Au<sub>2</sub>AgZn intermetallic in P4/mmm, #123, at 9 GPa
functional: HISS
volume: 15.6 Å³/atom